First-principles data

Q: What does collision-limit rate theory on r²SCAN-D4//ωB97X-D3(BJ) give for the gas-phase protolysis YCl3 + (CH3)3CNH2 → Y((CH3)3CNH)Cl2 + HCl (remark: the same calculation in ωB97M-V missed its lab check on rates; no saddle was found, and the real rate may be far lower; the pair may be trapped as a complex)?
A: The log10 of the upper-bound bimolecular rate constant in cm³/(molecule·s) at 100 °C (high-pressure limit) is -25.7, the log10 of the upper-bound bimolecular rate constant in cm³/(molecule·s) at 200 °C (high-pressure limit) is -22.4, the log10 of the upper-bound bimolecular rate constant in cm³/(molecule·s) at 300 °C (high-pressure limit) is -20.2 and the log10 of the upper-bound bimolecular rate constant in cm³/(molecule·s) at 400 °C (high-pressure limit) is -18.7.

Q: What does collision-limit rate theory on ωB97M-V//ωB97X-D3(BJ) give for the bimolecular gas-phase exchange WH3(O)F + AlH3 → WH4(O) + AlH2F (remark: not checked against measurements; no saddle was found, and the real rate may be far lower; the pair may be trapped as a complex)?
A: The log10 of the upper-bound bimolecular rate constant in cm³/(molecule·s) at 100 °C (high-pressure limit) is -9.9, the log10 of the upper-bound bimolecular rate constant in cm³/(molecule·s) at 200 °C (high-pressure limit) is -9.7, the log10 of the upper-bound bimolecular rate constant in cm³/(molecule·s) at 300 °C (high-pressure limit) is -9.6 and the log10 of the upper-bound bimolecular rate constant in cm³/(molecule·s) at 400 °C (high-pressure limit) is -9.5.

Q: What does collision-limit rate theory on r²SCAN-D4//ωB97X-D3(BJ) give for the bimolecular gas-phase exchange TiHCl3 + AlH3 → TiH2Cl2 + AlH2Cl (remark: not checked against measurements; no saddle was found, and the real rate may be far lower)?
A: The log10 of the upper-bound bimolecular rate constant in cm³/(molecule·s) at 100 °C (high-pressure limit) is -14.2, the log10 of the upper-bound bimolecular rate constant in cm³/(molecule·s) at 200 °C (high-pressure limit) is -12.9, the log10 of the upper-bound bimolecular rate constant in cm³/(molecule·s) at 300 °C (high-pressure limit) is -12.1 and the log10 of the upper-bound bimolecular rate constant in cm³/(molecule·s) at 400 °C (high-pressure limit) is -11.4.

Task: estimate the collision-limit rate theory on r²SCAN-D4//ωB97X-D3(BJ) result for the gas-phase ligand exchange Co(tmeda)Cl2 + Al(C2H5)3 → Co(tmeda)(C2H5)Cl + Al(C2H5)2Cl (tmeda: tetramethylethylenediamine) (remark: not checked against measurements; no saddle was found, and the real rate may be far lower; a second search found a slower path, over a saddle).
Answer: log10 of the upper-bound bimolecular rate constant in cm³/(molecule·s) at 100 °C (high-pressure limit) -11.7, log10 of the upper-bound bimolecular rate constant in cm³/(molecule·s) at 200 °C (high-pressure limit) -11.1, log10 of the upper-bound bimolecular rate constant in cm³/(molecule·s) at 300 °C (high-pressure limit) -10.7 and log10 of the upper-bound bimolecular rate constant in cm³/(molecule·s) at 400 °C (high-pressure limit) -10.5

Task: estimate the collision-limit rate theory on PW6B95-D3(BJ)//ωB97X-D3(BJ) result for the bimolecular gas-phase exchange Ti(CH3)3F + Al(CH3)3 → Ti(CH3)4 + Al(CH3)2F (remark: not checked against measurements; no saddle was found, and the real rate may be far lower).
Answer: log10 of the upper-bound bimolecular rate constant in cm³/(molecule·s) at 100 °C (high-pressure limit) -13.7, log10 of the upper-bound bimolecular rate constant in cm³/(molecule·s) at 200 °C (high-pressure limit) -12.7, log10 of the upper-bound bimolecular rate constant in cm³/(molecule·s) at 300 °C (high-pressure limit) -12.1 and log10 of the upper-bound bimolecular rate constant in cm³/(molecule·s) at 400 °C (high-pressure limit) -11.6

Q: What does collision-limit rate theory on PW6B95-D3(BJ)//ωB97X-D3(BJ) give for the bimolecular gas-phase exchange ZrH3Cl + AlH3 → ZrH4 + AlH2Cl (remark: not checked against measurements; no saddle was found, and the real rate may be far lower; the pair may be trapped as a complex)?
A: The log10 of the upper-bound bimolecular rate constant in cm³/(molecule·s) at 100 °C (high-pressure limit) is -18.2, the log10 of the upper-bound bimolecular rate constant in cm³/(molecule·s) at 200 °C (high-pressure limit) is -16.3, the log10 of the upper-bound bimolecular rate constant in cm³/(molecule·s) at 300 °C (high-pressure limit) is -15.1 and the log10 of the upper-bound bimolecular rate constant in cm³/(molecule·s) at 400 °C (high-pressure limit) is -14.2.

Task: estimate the collision-limit rate theory on PBE0-D3(BJ)//ωB97X-D3(BJ) result for the gas-phase protolysis Co(acac)2 + HN(CH3)2 → Co(N(CH3)2)(acac) + Hacac (Hacac: acetylacetone (enol), acac: acetylacetonate) (remark: the same calculation in ωB97M-V missed its lab check on rates; no saddle was found, and the real rate may be far lower).
Answer: log10 of the upper-bound bimolecular rate constant in cm³/(molecule·s) at 100 °C (high-pressure limit) -28.0, log10 of the upper-bound bimolecular rate constant in cm³/(molecule·s) at 200 °C (high-pressure limit) -23.7, log10 of the upper-bound bimolecular rate constant in cm³/(molecule·s) at 300 °C (high-pressure limit) -20.9 and log10 of the upper-bound bimolecular rate constant in cm³/(molecule·s) at 400 °C (high-pressure limit) -18.9

Q: What does collision-limit rate theory on PW6B95-D3(BJ)//ωB97X-D3(BJ) give for the ligand exchange Sc(N(CH3)2)3 + Al(CH3)3 → Sc(N(CH3)2)2(CH3) + Al(N(CH3)2)(CH3)2 in the gas phase (remark: not checked against measurements; no saddle was found, and the real rate may be far lower; the pair may be trapped as a complex)?
A: The log10 of the upper-bound bimolecular rate constant in cm³/(molecule·s) at 100 °C (high-pressure limit) is -11.4, the log10 of the upper-bound bimolecular rate constant in cm³/(molecule·s) at 200 °C (high-pressure limit) is -10.8, the log10 of the upper-bound bimolecular rate constant in cm³/(molecule·s) at 300 °C (high-pressure limit) is -10.5 and the log10 of the upper-bound bimolecular rate constant in cm³/(molecule·s) at 400 °C (high-pressure limit) is -10.2.

Q: What does collision-limit rate theory on PBE0-D3(BJ)//ωB97X-D3(BJ) give for the bimolecular gas-phase exchange TaH2Cl3 + BH3 → TaH3Cl2 + BH2Cl (remark: not checked against measurements; no saddle was found, and the real rate may be far lower; the pair may be trapped as a complex)?
A: The log10 of the upper-bound bimolecular rate constant in cm³/(molecule·s) at 100 °C (high-pressure limit) is -15.1, the log10 of the upper-bound bimolecular rate constant in cm³/(molecule·s) at 200 °C (high-pressure limit) is -13.6, the log10 of the upper-bound bimolecular rate constant in cm³/(molecule·s) at 300 °C (high-pressure limit) is -12.6 and the log10 of the upper-bound bimolecular rate constant in cm³/(molecule·s) at 400 °C (high-pressure limit) is -11.9.

Q: What does collision-limit rate theory on r²SCAN-D4//ωB97X-D3(BJ) give for the gas-phase conversion of ScBrF2 to ScF3 via protonolysis by HF with release of HBr (remark: the same calculation in ωB97M-V missed its lab check on rates; no saddle was found, and the real rate may be far lower)?
A: The log10 of the upper-bound bimolecular rate constant in cm³/(molecule·s) at 100 °C (high-pressure limit) is -9.3, the log10 of the upper-bound bimolecular rate constant in cm³/(molecule·s) at 200 °C (high-pressure limit) is -9.3, the log10 of the upper-bound bimolecular rate constant in cm³/(molecule·s) at 300 °C (high-pressure limit) is -9.2 and the log10 of the upper-bound bimolecular rate constant in cm³/(molecule·s) at 400 °C (high-pressure limit) is -9.2.

Q: What does collision-limit rate theory on ωB97M-V//ωB97X-D3(BJ) give for the gas-phase conversion of Hf(OH)F3 to Hf(OH)2F2 via protonolysis by H2O with release of HF (remark: this method missed its lab check on rates; no saddle was found, and the real rate may be far lower)?
A: The log10 of the upper-bound bimolecular rate constant in cm³/(molecule·s) at 100 °C (high-pressure limit) is -15.4, the log10 of the upper-bound bimolecular rate constant in cm³/(molecule·s) at 200 °C (high-pressure limit) is -14.0, the log10 of the upper-bound bimolecular rate constant in cm³/(molecule·s) at 300 °C (high-pressure limit) is -13.0 and the log10 of the upper-bound bimolecular rate constant in cm³/(molecule·s) at 400 °C (high-pressure limit) is -12.3.

Q: What does collision-limit rate theory on ωB97M-V//ωB97X-D3(BJ) give for the gas-phase ligand exchange Rh(hfac)(CO)2 + SiH3N(CH3)2 → Rh(N(CH3)2)(CO)2 + SiH3OC(CF3)(CHC(CF3)(O)) (hfac: hexafluoroacetylacetonate) (remark: not checked against measurements; no saddle was found, and the real rate may be far lower)?
A: The log10 of the upper-bound bimolecular rate constant in cm³/(molecule·s) at 100 °C (high-pressure limit) is -29.9, the log10 of the upper-bound bimolecular rate constant in cm³/(molecule·s) at 200 °C (high-pressure limit) is -25.3, the log10 of the upper-bound bimolecular rate constant in cm³/(molecule·s) at 300 °C (high-pressure limit) is -22.3 and the log10 of the upper-bound bimolecular rate constant in cm³/(molecule·s) at 400 °C (high-pressure limit) is -20.2.

Task: estimate the collision-limit rate theory on PW6B95-D3(BJ)//ωB97X-D3(BJ) result for the gas-phase protolysis ScCp2Cl + HBr → ScCp2Br + HCl (remark: the same calculation in ωB97M-V missed its lab check on rates; no saddle was found, and the real rate may be far lower).
Answer: log10 of the upper-bound bimolecular rate constant in cm³/(molecule·s) at 100 °C (high-pressure limit) -9.7, log10 of the upper-bound bimolecular rate constant in cm³/(molecule·s) at 200 °C (high-pressure limit) -9.7, log10 of the upper-bound bimolecular rate constant in cm³/(molecule·s) at 300 °C (high-pressure limit) -9.7 and log10 of the upper-bound bimolecular rate constant in cm³/(molecule·s) at 400 °C (high-pressure limit) -9.7

Q: What does collision-limit rate theory on r²SCAN-D4//ωB97X-D3(BJ) give for the bimolecular gas-phase exchange ScH2Br + SiH4 → ScH3 + SiH3Br (remark: not checked against measurements; no saddle was found, and the real rate may be far lower)?
A: The log10 of the upper-bound bimolecular rate constant in cm³/(molecule·s) at 100 °C (high-pressure limit) is -31.0, the log10 of the upper-bound bimolecular rate constant in cm³/(molecule·s) at 200 °C (high-pressure limit) is -26.4, the log10 of the upper-bound bimolecular rate constant in cm³/(molecule·s) at 300 °C (high-pressure limit) is -23.4 and the log10 of the upper-bound bimolecular rate constant in cm³/(molecule·s) at 400 °C (high-pressure limit) is -21.3.

Q: What does collision-limit rate theory on PBE0-D3(BJ)//ωB97X-D3(BJ) give for the gas-phase ligand exchange ScCp2Cl + AlH3 → ScHCpCl + AlH2Cp (remark: not checked against measurements; no saddle was found, and the real rate may be far lower; the pair may be trapped as a complex)?
A: The log10 of the upper-bound bimolecular rate constant in cm³/(molecule·s) at 100 °C (high-pressure limit) is -25.5, the log10 of the upper-bound bimolecular rate constant in cm³/(molecule·s) at 200 °C (high-pressure limit) is -21.6, the log10 of the upper-bound bimolecular rate constant in cm³/(molecule·s) at 300 °C (high-pressure limit) is -19.1 and the log10 of the upper-bound bimolecular rate constant in cm³/(molecule·s) at 400 °C (high-pressure limit) is -17.3.

Q: What does collision-limit rate theory on r²SCAN-D4//ωB97X-D3(BJ) give for the bimolecular gas-phase exchange Ga(C2H5)2(CH3) + Al(CH3)3 → Ga(C2H5)(CH3)2 + Al(C2H5)(CH3)2 (remark: not checked against measurements; no saddle was found, and the real rate may be far lower)?
A: The log10 of the upper-bound bimolecular rate constant in cm³/(molecule·s) at 100 °C (high-pressure limit) is -9.6, the log10 of the upper-bound bimolecular rate constant in cm³/(molecule·s) at 200 °C (high-pressure limit) is -9.6, the log10 of the upper-bound bimolecular rate constant in cm³/(molecule·s) at 300 °C (high-pressure limit) is -9.5 and the log10 of the upper-bound bimolecular rate constant in cm³/(molecule·s) at 400 °C (high-pressure limit) is -9.5.

Task: estimate the collision-limit rate theory on r²SCAN-D4//ωB97X-D3(BJ) result for the gas-phase ligand exchange GaH2(C2H5) + AlH3 → GaH3 + AlH2(C2H5) (remark: not checked against measurements; no saddle was found, and the real rate may be far lower; the pair may be trapped as a complex).
Answer: log10 of the upper-bound bimolecular rate constant in cm³/(molecule·s) at 100 °C (high-pressure limit) -9.4, log10 of the upper-bound bimolecular rate constant in cm³/(molecule·s) at 200 °C (high-pressure limit) -9.3, log10 of the upper-bound bimolecular rate constant in cm³/(molecule·s) at 300 °C (high-pressure limit) -9.3 and log10 of the upper-bound bimolecular rate constant in cm³/(molecule·s) at 400 °C (high-pressure limit) -9.3

Q: What does collision-limit rate theory on ωB97M-V//ωB97X-D3(BJ) give for the bimolecular gas-phase exchange ScBr3 + In(CH3)3 → Sc(CH3)Br2 + In(CH3)2Br (remark: not checked against measurements; no saddle was found, and the real rate may be far lower; the pair may be trapped as a complex)?
A: The log10 of the upper-bound bimolecular rate constant in cm³/(molecule·s) at 100 °C (high-pressure limit) is -13.8, the log10 of the upper-bound bimolecular rate constant in cm³/(molecule·s) at 200 °C (high-pressure limit) is -12.7, the log10 of the upper-bound bimolecular rate constant in cm³/(molecule·s) at 300 °C (high-pressure limit) is -11.9 and the log10 of the upper-bound bimolecular rate constant in cm³/(molecule·s) at 400 °C (high-pressure limit) is -11.4.

Q: What does collision-limit rate theory on CCSD(T)//ωB97X-D3(BJ) give for the gas-phase abstraction pathway from SiH3N(CH3)2 + Br to SiH2N(CH3)2 + HBr (remark: this method's rates of abstraction were about tenfold off measurements; no saddle was found, and the real rate may be far lower)?
A: The log10 of the upper-bound bimolecular rate constant in cm³/(molecule·s) at 100 °C (high-pressure limit) is -9.7, the log10 of the upper-bound bimolecular rate constant in cm³/(molecule·s) at 200 °C (high-pressure limit) is -9.5, the log10 of the upper-bound bimolecular rate constant in cm³/(molecule·s) at 300 °C (high-pressure limit) is -9.5 and the log10 of the upper-bound bimolecular rate constant in cm³/(molecule·s) at 400 °C (high-pressure limit) is -9.4.

Task: estimate the collision theory for hard spheres 5 Å across result for the gas-phase ligand exchange Ir(CH3)F5 + Al(CH3)3 → Ir(CH3)2F4 + Al(CH3)2F (remark: not checked against measurements; no saddle was found, and the real rate may be far lower; one step's saddle wasn't found in DFT; needs a change of spin, so may be far slower; the pair may be trapped as a complex).
Answer: log10 of an upper bound on the rate constant in cm³ molecule⁻¹ s⁻¹ (100 °C, doublet path, high-pressure limit) -9.5, log10 of an upper bound on the rate constant in cm³ molecule⁻¹ s⁻¹ (200 °C, doublet path, high-pressure limit) -9.5, log10 of an upper bound on the rate constant in cm³ molecule⁻¹ s⁻¹ (300 °C, doublet path, high-pressure limit) -9.4 and log10 of an upper bound on the rate constant in cm³ molecule⁻¹ s⁻¹ (400 °C, doublet path, high-pressure limit) -9.4